crystal, space group, case, theory, remark, result
Au1 Pt1 W1, P4/nmm, "(100) face, 5.5 Å thin film", HSEsol, -, calculated VBM–CBM gap 0.00 eV
La3 Ni8 Y1, Cm, "neutral nickel vacancy (site 1 of 4), 36-atom cell, chemical potentials of the pure elements", r2SCAN+rVV10, -, formation energy 1.79 eV
TlCuZrSe3, Cmcm, "(110) surface, 11.0 Å film", HLE16, -, EA 5.06 eV
Al1 Ga1 Ni1 Y1, Cmc21, -, r2SCAN, -, formation energy from the elements -0.70 eV/atom
Ba6Mg2In, Fmmm, "(110) surface, 11.2 Å film", vdW-DF3-opt1, doubtful: it includes the strain energy of another functional's geometry, surface formation energy 0.47 J/m²
TaIrRh, P63/mmc, "(10-10) surface, 7.6 Å film", PBEsol, -, surface formation energy 2.63 J/m²
C2 Cr1 Nb2 W1, P4mm, "(110) face, 6.7 Å thin film", PET-OMat-S (machine-learned potential), -, surface formation energy 1.97 J/m²
Bi2 Ge1 Te1 Y4, P2/m, "neutral bismuth antisite on the tellurium site, cell size N_atoms = 32", r2SCAN, -, average nearest-neighbor outward relaxation at the defect site -0.021 Å; largest atomic shift in the host crystal 0.027 Å
MoAl5, C2/c, "Ag substituting for Al (next to 10 Al and 2 Mo), 1 in 30", r2SCAN-L, doubtful: it includes the strain energy of another functional's geometry, energy of substitution 0.58 eV
L12 FePd3, -, "ruthenium incorporated on the palladium sublattice, substituted fraction x = 1/24", PBEsol, -, energy of substitution 0.97 eV
Nb11 Ta1, -, "(001) film, t ≈ 15 Å, outermost Nb atoms replaced with Cr", HSE06, -, magnetic moment per atom 0.53 Bohr magnetons per atom
Mg3LaY2Ir3, Amm2, -, r2SCAN, -, volume per atom 21.1 Å3/atom